Calculated properties

(0001)-oriented zinc oxide surface in P6$_{3}$mc, #186, wurtzite-type slab 20.9 Å thick, stepped surface with cell edges of 6.48 and 6.48 Å enclosing 60°, for the oxygen atom 0.85 Å deeper than the top atom of one face | DFT-r2SCAN (remark: may depend on the slab's thickness) | QTAIM atomic charge -1.25 e | minimum O-Zn distance 1.954 Å
prereactive complex of the gas-phase abstraction Zr(N(CH$_{3}$)$_{2}$)4 + OH → Zr(CH$_{3}$NCH$_{2}$)(N(CH$_{3}$)$_{2}$)3 + H$_{2}$O, spin-1/2 state | ωB97M-V//ωB97X-D3(BJ) (remark: not checked against measurements) | ΔH(298 K) relative to separated reactants -234.9 kJ/mol
single Mo adatom at a close-packed step of Ag(100) | r2SCAN+rVV10 (remark: the adatom is metastable, as it's lower once it enters or rearranges the surface) | nearest-neighbor Ag distance at the step foot 2.85 Å | Bader partial charge at the base of the step 0.42 e | size of the Hirshfeld local spin moment at the step foot 4.28 μ_B
amorphous In-Ga-Zn oxide (In:Ga:Zn = 3:1:1), O atom (of a hydroxyl; neighbours In at 2.17 Å (which has 6 O), In at 2.18 Å (6 O); H at 0.979 Å; 0.98 Å from the defect) at interstitial H (charge -1; as a hydroxyl; nearest metals Ga at 2.6 Å, Ga at 2.7 Å, In at 2.7 Å, In at 2.8 Å and In at 3.2 Å) | LAK on r2SCAN geometries (remark: such values missed their lab check; a learned potential made the glass; metals trap two of the electrons, and in HSE06 such forms are almost never as stable as charge +1) | oxygen-17 quadrupolar coupling C_Q -5.58 MHz | quadrupolar asymmetry 0.25
RuCp2 adsorbed on Ru(10-15) precovered with 8.9 O per nm², A = 1.69 nm² | rev-vdW-DF2 (remark: the layer rearranges into a higher form than its reference, and a lower one may exist; an adsorbate's ring lies on the surface, and has nearly left its metal; the layer has a lower arrangement that the search missed; the search may have missed a lower arrangement of the layer) | shortest Ru_ads–Ru_surf distance 2.47 Å | shortest C-Ru distance (adsorbate C, surface Ru) 2.19 Å | maximum C-C bond length within the adsorbate 1.51 Å | max. Ru-C bond length (adsorbate) 2.49 Å
zinc-blende gallium phosphide in F-43m, #216, substitutional strontium impurity at the gallium site | r2SCAN with HSE06 band edges (remark: this method missed its lab check) | highest stable charge state 1 e | q$_{min}$ (lowest stable charge state) -1 e
amorphous InGaZnO4 of low density (5.53 g/cm³), O atom (of a hydroxyl; neighbours Zn at 2.03 Å (which has 4 O), Zn at 2.05 Å (4 O), In at 2.47 Å (6 O); H at 0.968 Å; 0.97 Å from the defect) at interstitial H (charge +1; as a hydroxyl; nearest metals Zn at 2.5 Å, Zn at 2.5 Å, In at 2.8 Å, Zn at 3.4 Å and In at 3.5 Å) | r2SCAN with half a core hole (remark: such values missed their lab check; a learned potential made the glass) | ΔE$_{onset}$ (O K-edge XAS, relative to the same atom without the defect) 2.41 eV | shift in the center of gravity of the O K-edge absorption relative to the same atom without the defect 1.42 eV
amorphous InGaZnO_x (In/Ga/Zn molar ratio 1/2/1), Ga atom (neighbours O at 1.91, 1.92, 1.94 and 2.02 Å; H at 1.60 Å; nearest metal Ga at 2.93 Å; 1.6 Å from the defect) at an O vacancy holding one H (charge -1; as H on metal; the missing O was bonded to 1 In and 2 Ga; nearest metals Ga at 1.7 Å, Ga at 2.1 Å, Ga at 2.5 Å, In at 3.2 Å and In at 3.4 Å) | LAK ΔSCF on r2SCAN geometries (remark: not checked against measurements; a learned potential made the glass; metals trap two of the electrons, and in HSE06 such forms are almost never as stable as charge +1; includes a lasting rearrangement of the glass; without the cell's charged background, about 0.2 eV higher per unit of positive charge) | Ga 2p core-level shift (CLS) from the mean Ga binding energy in the pristine film -0.41 eV
bond-breaking step Ti(CH$_{3}$)Cl* → TiCl* + CH$_{3}$* on C54-TiSi$_{2}$(131) (a < b < c) terminated in Si/Ti | optB88-vdW//rev-vdW-DF2 (remark: this method puts whole depositions too far uphill) | ΔE$_{r}$ (each adsorbed species calculated separately) 0.84 eV
short-circuited Mo(110)/wurtzite Al$_{0.67}$Sc$_{0.33}$N(0001)/Mo(110) capacitor, 8 cation planes thick, ordered alloy with zigzag chains of the rarer cation, bcc Mo strained to fit the film, single domain, with Y in place of all the outermost cations at its top interface, polarized away from the top interface, at the interface that the polarization points away from | r2SCAN+rVV10 (remark: not checked against measurements; the film reconstructed here) | distance between the film's outermost cation plane and the first electrode plane 2.88 Å | buckling Δz of the first electrode plane 0.48 Å | areal Bader charge density of the nearer half of the electrode 5.94 e/nm² | average net charge on the film's outermost nitrogen atoms from Bader analysis -1.60 e | maximum protrusion of film nitrogen beyond the film's outermost cations 1.46 Å
Bi_i in amorphous Ru$_{72}$B$_{28}$, geometry-optimized from the largest cavities, site average | DFT-r2SCAN (remark: a learned potential made the glass) | q$_{Bader}$(Bi) at the lowest-barrier saddle point 0.51 e | Bader volume of Bi at the saddle point of the lowest-barrier hop 17.4 Å3 | magnetic moment of Bi at the saddle point of the jump with the lowest migration barrier 0 μ_B | d$_{min}$(Bi–X), X = any atom, at the lowest-energy-barrier saddle point 2.54 Å
short-circuited Pt(111)/wurtzite Al$_{0.86}$B$_{0.14}$N(0001)/Pt(111) capacitor, abrupt-interface single-domain slab with 8 cation planes, minority cations forming ordered zigzag chains, film lattice imposed in plane on fcc Pt, polarization directed toward higher plane numbers | r2SCAN+rVV10 (remark: not checked against measurements; an electrode reconstructed) | out-of-plane polar cation–anion displacement δ$_{z}$ in cation plane 1 0.48 Å | out-of-plane polar cation–anion displacement δ$_{z}$ in cation plane 2 0.56 Å | out-of-plane polar cation–anion displacement δ$_{z}$ in cation plane 3 0.56 Å | out-of-plane polar cation–anion displacement δ$_{z}$ in cation plane 4 0.56 Å | out-of-plane polar cation–anion displacement δ$_{z}$ in cation plane 5 0.56 Å | out-of-plane polar cation–anion displacement δ$_{z}$ in cation plane 6 0.56 Å
thermal ALD of NiSi on Ni/Si-terminated NiSi(010) (axes b < a < c) from Ni(EtCp)2, then SiHCl3, then H2, doses: 10 Pa for 2 s then 100 Pa for 10 s then 100 Pa for 10 s, with 5 s purges | a mean-field microkinetic model on optB88-vdW//rev-vdW-DF2 (worse than guessing on published processes) (remark: this model missed its lab check; growth from the precursor alone may be false; the model has no sink for the precursor's carbon, so any that stays limits growth; some by-products' volatility is assumed; saturation is unsure, as dense layers rebuild the surface; self-limited growth, off the film's composition, with solid C favoured; growth that counts as self-limited may still rise with the dose) | net per-cycle Ni growth at 300 °C 0.16 atoms/nm² | net per-cycle Si growth at 300 °C 0.070 atoms/nm²
Al–N(CH$_{3}$)$_{2}$ bond scission in Al(N(CH$_{3}$)$_{2}$)2F* yielding Al(N(CH$_{3}$)$_{2}$)F* and N(CH$_{3}$)$_{2}$* on the Al/Ru-terminated RuAl(110) slab | harmonic transition-state theory on optB88-vdW//rev-vdW-DF2 (remark: the same calculation in rev-vdW-DF2 missed its lab check on barriers) | lg(k$_{fwd}$/s⁻¹) at 200 °C 6.6 | lg(k$_{fwd}$/s⁻¹) at 300 °C 7.7 | lg(k$_{fwd}$/s⁻¹) at 400 °C 8.4 | log10 of the site-normalized backward rate constant in s⁻¹ at unit coverages, 300 °C 10.3 | log10 of the reaction probability per incident gas molecule at 300 °C 0.0
the reaction CH3OH* → CH3* + OH* on Mo(321) precovered with 1.8 acac per nm², 1.67 nm² cell, acac: acetylacetonate | optB88-vdW//rev-vdW-DF2 (remark: the same calculation in rev-vdW-DF2 missed its lab check on clean surfaces' barriers; the layer has a lower arrangement that the search missed; the program warned about an electronic state) | intrinsic activation energy of the surface step, from the adsorbed reactant 0.78 eV | E$_{a}$ of the reverse step, with the products adsorbed apart as the reference 3.00 eV
trinickel silicide in Pm-3m, #221, substitutional potassium impurity at the nickel site | DFT-r2SCAN (remark: not checked against measurements) | K impurity formation energy, referenced to bulk K and bulk Ni 7.10 eV
interstitial O near the interface of amorphous Al2O3 on amorphous SiO2, 0.1 Å into the amorphous SiO2 from interface 2, bonded to 1 Al + 1 O at charge +1, bonded to 3 Al at charge -2 | HISS (remark: one site in one model; the same calculation in HSE06 missed its lab check) | effective correlation energy U_eff at charge state -1 -1.09 eV
F-bearing amorphous HfO$_{2}$, rearranged, recoil ejection of F from the surface, F recoil perpendicular to and away from the surface, outermost site, 1 F–Hf surface bond, cell area 1.19 nm², 0 K | DFT-r2SCAN (remark: a learned potential made the glass; on a coarse k-mesh that may miss the band edges) | calculated slab E$_{g}$ before the momentum kick 4.32 eV
Nd/Al co-doped BaTiO$_{3}$ perovskite (6 Nd replacing Ba and 6 Al replacing Ti per 8 f.u.), one quasi-random cell, stress-free, space group Ama2 | r2SCAN+rVV10 (remark: not checked against measurements) | avg. bond distance for Ba 2.763 Å | shortest bond distance involving barium 2.608 Å | effective coordination number (ECoN) of Ba 11.3 | maximum displacement of barium atoms from their ideal sites 0.04 Å | avg. bond distance for Nd 2.597 Å | shortest bond distance involving neodymium 2.441 Å
metal-ferroelectric-metal stack of (111)-oriented Pca2_1 Hf$_{0.5}$Zr$_{0.5}$O$_{2}$ and Pt(111) electrodes at zero bias, 6 cation planes thick, ordered alloy, fcc Pt strained to fit the film, abrupt single-domain model, polarization counted from cubic fluorite, with 1/2 O removed for each outermost cation at its top interface, polarized away from the top interface, planes counted from the interface that the polarization points away from | r2SCAN+rVV10 (remark: not checked against measurements) | out-of-plane polar cation–anion displacement δ$_{z}$ in cation plane 2 0.17 Å | out-of-plane polar cation–anion displacement δ$_{z}$ in cation plane 3 0.17 Å | out-of-plane polar cation–anion displacement δ$_{z}$ in cation plane 4 0.18 Å | out-of-plane polar cation–anion displacement δ$_{z}$ in cation plane 5 0.17 Å | out-of-plane polar cation–anion displacement δ$_{z}$ in cation plane 6 0.24 Å
amorphous GaZnO_x (Ga/Zn = 1/1), Zn atom (neighbours O at 1.89, 2.02, 2.06 and 2.15 Å; nearest metal Ga at 2.80 Å; 2.44 Å from the defect) at interstitial H (charge +1; as a hydroxyl; nearest metals Zn at 2.4 Å, Zn at 2.5 Å, Zn at 2.5 Å, Ga at 3.0 Å and Zn at 3.0 Å) | HSE06 on r2SCAN geometries (remark: such values missed their lab check; a learned potential made the glass) | ⁶⁷Zn quadrupole coupling constant (C_Q) -26.3 MHz | quadrupolar asymmetry 0.54
ordered Hf$_{0.5}$Zr$_{0.5}$O$_{2}$ in Pc, #7, substitutional tantalum impurity at the hafnium site paired with an oxygen vacancy, ordered alloy, lowest-energy configuration for each charge state | DFT-HSE06 (remark: its two charges lie on unlike sites or axes; not checked against measurements) | E(3+/1+) - E$_{VBM}$ 3.55 eV | pressure coefficient of the (+3/+1) transition level relative to the valence band maximum -17 meV/GPa | pressure coefficient of the (+3/+1) transition level relative to the conduction band, as depth below the CBM 28 meV/GPa
bare (0001)-oriented titanium surface, C atom (bonded to 6 Ti of the surface) of reacted Mo(CO)6 (split into C4MoO4 (on Ti), C (on Ti), O (on Ti) and CO (on Ti)), at a coverage of 0.84/nm² | r2SCAN on r2SCAN+rVV10 geometries (remark: other products may be lower) | ground-state Bader charge of C -2.11 e | final-state partial charge on C from Bader analysis, including the charge of the core hole -1.94 e | adsorbate's uptake of Bader electrons in response to core ionisation (overstates the charge transfer) 0.83
amorphous InGaZnO_x (In/Ga/Zn molar ratio 1/3/2), O atom (bonded to 1 Ga and 3 Zn; 3.45 Å from the defect) at an O vacancy (charge +2; the missing O was bonded to 2 Ga and 1 Zn; nearest metals Ga at 2.0 Å, Zn at 2.2 Å, Ga at 2.2 Å, Ga at 2.9 Å and Ga at 2.9 Å) | DFT-r2SCAN (remark: such values missed their lab check; a learned potential made the glass) | oxygen-17 quadrupolar coupling C_Q 4.56 MHz | quadrupolar asymmetry 0.46